Calculated properties

Q: What does PET-OMat-S+D3(BJ) (machine-learned potential) give for the neutral silver vacancy (V_Ag) in bromargyrite (AgBr) (32-atom supercell, Ag-rich conditions)?
A: The E_f is 0.1 eV.